Calculated properties

According to r2SCAN, an O atom (bonded to 4 In; 2.71 Å from the defect) at interstitial H (charge -1; as a hydroxyl; nearest metals In at 2.3 Å, In at 2.6 Å, In at 2.7 Å, In at 2.9 Å and In at 3.0 Å) in In2O3 in the amorphous phase (remark: such values missed their lab check; a learned potential made the glass; metals trap two of the electrons, and in HSE06 such forms are almost never as stable as charge +1; includes a lasting rearrangement of the glass) has a ¹⁷O QCC (C_Q) of -2.40 MHz and a quadrupolar asymmetry of 0.25.

According to r2SCAN+rVV10, SiF4* on bixbyite Y2O3(111) fluorinated with 3.1 bridging F per nm² (molecular adsorption, coverage 0.52 nm⁻²) has a shortest F(adsorbate)-Y(surface) bond length of 2.35 Å, a shortest Si(adsorbate)-O(surface) bond length of 1.65 Å and a largest Si-F bond length change upon adsorption of 0.144 Å.

At the harmonic transition-state theory on optB88-vdW//rev-vdW-DF2 level, the reaction SiHOC(CH3)(CHC(CH3)(O))* → SiOC(CH3)(CHC(CH3)(O))* + H* on Rh(100) (remark: the same calculation in rev-vdW-DF2 missed its lab check on barriers; the path may rise further; only an estimate, as no saddle converged) shows a log10 of the forward rate constant in s⁻¹ at 200 °C of 7.7, a log10 of the forward rate constant in s⁻¹ at 300 °C of 8.7, a log10 of the forward rate constant in s⁻¹ at 400 °C of 9.5 and a log10 of the site-normalized backward rate constant in s⁻¹ at unit coverages, 300 °C of 4.8.

At the BEEF-vdW on rev-vdW-DF2 geometries level, an ordered monolayer of the amine C8H19N (R-NH2 → RNH2*, R = octyl) on clean NiAl(110) (coverage 3.46 molecules nm⁻², 2 per surface cell) (remark: this kind of calculation missed its lab check; such changes were mostly too negative) shows a coating-induced work function change of -2.50 eV.

At the r2SCAN level, interstitial oxygen near the interface between amorphous HfO2 and the underlying amorphous InGaZnO4 (a-HfO2 side, 5.5 Å from interface 2, nearest neighbors 2 Hf and 1 O (q = +2), 3 Hf (q = -2)) (remark: one site in one model; the glass itself may hold the carrier; the defect moves or rebonds away from this site; the same calculation in HSE06 missed its lab check) shows a (+2/0) charge transition level above the a-InGaZnO4 VBM of 0.37 eV.

At the HSE06 level, a Pb_Al center in cubic Al4Sb3As (P-43m, cubic) (ordered phase of the alloy) (remark: this method missed its lab check) shows a most positive thermodynamically stable charge state of 1 e and a lowest stable defect charge state of -1 e.

At the PBEsol level, wurtzite GaN with Zn on 8.33% of the cation sites and Ti on 8.33% of the cation sites ((0001) film at +2% biaxial strain, one quasi-random Ga40Zn4Ti4N48 cell, lowest unconstrained path found for polarization reversal in 48 formula units) (remark: not checked against measurements) shows a polarisation switching barrier of 88.7 meV per formula unit.

According to binary-encounter-Bethe (BEB) theory on G0W0 levels//ωB97X-D3(BJ), gaseous TiCpMe3 (name: (cyclopentadienyl)trimethyltitanium) (remark: not checked against measurements) has a total electron ionization cross section at 10 eV of 0.495 Å², a total electron ionization cross section at 12 eV of 1.92 Å², a total electron ionization cross section at 15 eV of 4.92 Å², a total electron ionization cross section at 20 eV of 10.8 Å², a total electron ionization cross section at 30 eV of 19.2 Å² and a total electron ionization cross section at 50 eV of 25.5 Å².

At the HSE06 ΔSCF on r2SCAN geometries level, a Zn atom (neighbours O at 1.92, 1.94, 1.98 and 2.00 Å; nearest metal Zn at 2.88 Å; 2.71 Å from the defect) at interstitial H (charge +1; as a hydroxyl; nearest metals Zn at 2.3 Å, Zn at 2.5 Å, Zn at 2.5 Å, In at 2.6 Å and Zn at 2.7 Å) in amorphous In-Zn mixed oxide with a molar In-to-Zn ratio of 1:2 (remark: not checked against measurements; a learned potential made the glass; without the cell's charged background, about 0.2 eV higher per unit of positive charge) shows a core-electron binding energy shift ΔCEBE of Zn 2p from the Zn mean in the defect-free film of 0.07 eV.

According to r2SCAN+rVV10, an NbOI2-type monolayer of NbOI2 (at +4% strain along the metal-oxygen chain axis with the other axis held, relaxed from a polar start) (remark: not checked against measurements) has a min. Nb-O bond length (Nb CN 6) of 1.78 Å, a longest Nb–O bond distance at the 6-coordinate Nb site of 2.27 Å, a min. Nb-I bond length (Nb CN 6) of 2.78 Å and a longest Nb–I bond distance at the 6-coordinate Nb site of 2.89 Å.

According to PBEsol ΔSCF on r2SCAN+rVV10 geometries, a surface Pt atom (bonded to 9 Pt, and to In of the adsorbate; level with the adsorbate-free surface's top heavy atom; one of 3 alike) beside the adsorbed product of the step InMe3 → InMe2* + Me* on bare Pt(111) surface (surface concentration Γ = 0.94 nm⁻²) (remark: its lab check passed, but had no case like this; the program warned about the relaxation's electronic state; the product may have lower forms) has a BE(Pt 4f7/2) relative to the Fermi edge with single-line experimental calibration of 70.85 eV and a ΔEB(Pt 4f7/2) relative to the substrate line of -0.22 eV.

According to RPBE//r2SCAN+rVV10, the ligand transfer F* + AlCl(CH3)2 → Cl* + AlF(CH3)2, which hands Cl to a top Pb atom (originally bonded to 7 F) on β-PbF2(111) slab (1.35 nm² surface cell) (remark: not checked against measurements; may include a rearrangement of the surface) has an overall reaction energy, separated reactants to separated products of 0.61 eV.

At the rev-vdW-DF2 level, RuCl4 adsorbed on Ru(0001) precovered with 5.9 Cl per nm² (1.02 nm² cell) (remark: this method missed its lab check on clean surfaces; an adsorbed state may be short-lived; it may split as it lands) shows a change in adsorbate binding energy from the clean surface (positive = weakened, negative = strengthened) of 3.24 eV.

At the optB86b-vdW level, a 3-layer stack of α-In2Se3-type In2S3 (fourfold side down) in AbBcA BcCaB CaAbC stacking (stacking sequence read from the bottom up, capital letters denote anions) (remark: not checked against measurements; rough, as the gap is nearly or fully closed) shows an electrostatic potential offset between vacuum plateaus (top minus bottom) of -2827.8 mV and a P_2D (out of plane, positive upward) of -25.038 pC/m.

According to HSE06-D3//r2SCAN+rVV10, EtSH adsorbed on hydroxylated MgO(111), with 13.1 bridging OH per nm² (molecular adsorption, coverage 1.09 nm⁻²) (remark: not checked against measurements) has an Ead (negative values indicate attraction to the surface) of -0.55 eV.

According to LAK on r2SCAN geometries, an O atom (bonded to 1 In and 2 Ga; 3.03 Å from the defect) at an O vacancy (charge +2; the missing O was bonded to 2 In and 1 Ga; nearest metals Ga at 2.0 Å, In at 2.3 Å, In at 2.6 Å, Ga at 2.9 Å and Ga at 3.7 Å) in amorphous In-Ga mixed oxide with a molar In-to-Ga ratio of 2:1 (remark: such values missed their lab check; a learned potential made the glass) has a ¹⁷O QCC (C_Q) of 4.74 MHz.

According to r2SCAN on HSE06 geometries, a Mn_Ti center in anatase titanium(IV) oxide (I41/amd, tetragonal) (charge +1, spin 2, about Cs symmetry, nucleus: Mn with 6 O at 1.84 to 1.94 Å, part of the defect and with the most spin) (remark: not checked against measurements; a lower, rearranged state exists; a state with opposed spins is lower; the ground state is unsure) has an e²Qq/h (⁵⁵Mn) of 7.34 MHz.

According to LAK on r2SCAN geometries, a Zn atom (bonded to 4 O; 3.21 Å from the defect) at an O vacancy with one H 3.5 Å away (charge -1; as H on metal; the missing O was bonded to 3 In and 1 Zn; the metals nearest to the vacant site are Zn at 1.5 Å, Zn at 1.7 Å, Zn at 1.8 Å, Zn at 2.4 Å and Zn at 3.2 Å) in InGaZnO4 in the amorphous phase (remark: such values missed their lab check; a learned potential made the glass; metals trap two of the electrons, and in HSE06 such forms are almost never as stable as charge +1; includes a lasting rearrangement of the glass) has a QCC C_Q for Zn-67 of 21.5 MHz.

According to HSE06 on r2SCAN geometries, the recoil ejection of HfCl3 from the surface of chlorinated monoclinic HfO2(-111) with 2.3 terminal and 6.9 bridging Cl per nm² (HfCl3 incl. shared ligands, outward surface-normal kick, 4 Hf-O, 5 Cl-Hf surface bonds, Hf 2.16 Å below the top atom, 1.31 nm² cell, 0 K) (remark: not checked against measurements) has an unrelaxed removal energy of neutral HfCl3 (all atoms fixed) of 15.21 eV.

At the optB88-vdW//rev-vdW-DF2 level, the reaction Si3H8* → SiH3SiH2* + SiH3* on Si-terminated MnP-type RhSi(011) (axes b < a < c) precovered with 4.4 PF3 per nm² (1.58 nm² cell) (remark: not checked against measurements; it may split as it lands; an adsorbed state may be short-lived) shows a ΔE of reaction with adsorbates at infinite separation of -0.24 eV.

According to HISS, C_i–Al_Si in diamond cubic elemental silicon (total spin moment of 0 μB in the +1 charge state and 1 μB in the 0 charge state, with a metastable structure in the +1 charge state) (remark: the same atoms are lower as another defect; one charge would lose its carrier to a band; such values missed their lab check) has a ΔE_rel at q = +1, initial geometry q = 0 of 0.08 eV, a Huang-Rhys parameter for charge state +1, from the relaxed geometry of charge state 0 of 3.8, an accepting-mode phonon energy ħΩ for charge state +1, along the +1/0 configuration coordinate of 21 meV, a ΔE_rel at q = 0, initial geometry q = +1 of 0.10 eV, a Huang-Rhys parameter for charge state 0, from the relaxed geometry of charge state +1 of 4.2 and an accepting-mode phonon energy ħΩ for charge state 0, along the +1/0 configuration coordinate of 23 meV.

At the PBEsol level, the band of the bend of OH bonded to Hf and Si (mixed with the Si-O stretch of OH bonded to Si; one mode per cell) at the reacting site before the step O-Hf(OMe)3* → O-HfH(OMe)2* + H2C=O (earlier: Hf(OMe)4 monomer binds at O-H and loses OMe as MeOH) on Q³ α-cristobalite SiO2(101) surface (4.9 SiOH nm⁻²) (cell area 1.6 nm²) (remark: not checked against measurements) shows an absolute IR intensity A per cell (E-field perpendicular to the surface) of 140 km/mol.

At the r2SCAN+rVV10 level, the band of the Ge-S stretch of S bonded to Ge and Hf (mixed with the Hf-S stretch of S bonded to Ge and Hf; one mode per cell) at the reacting site after the step S-H* + Hf(NMe2)4 → S-Hf(NMe2)3* + HNMe2 on Ge(100)-(2×1), with one SH and one H on each dimer, and every SH on the same side of the row (1.3 nm² cell) (remark: the product may have lower forms) shows an average length of the stretching bonds of 2.219 Å, a longitudinal interatomic force constant (Cartesian IFC) of the bond of 10.5 eV/Å² and a contribution of the assigned motion to the band of 75 %.

At the rev-vdW-DF2 level, SiH3SiHSiH3 on Si-precovered (11.8 nm⁻²), Si-terminated TaSi2(10-12) (surface cell area 1.53 nm²) shows a net adsorbate charge (Bader partitioning of the electron density) of 0.13 e, a ΔΦ (after minus before adsorption) of -0.28 eV and a highest harmonic vibrational frequency of the adsorbate of 2158 cm^-1.